Within rev-vdW-DF2, a (112̄0)-oriented surface of AuInBi [No. 186] (4.5 Å slab) is found to have a vacuum work function of 4.3 eV. Within SG4, a (100)-oriented film of SrPd₄Si₄ (approximately 8 Å thick, indexed in the unit cell of the ordered structure) is found to have a vacuum work function of 4.1 eV.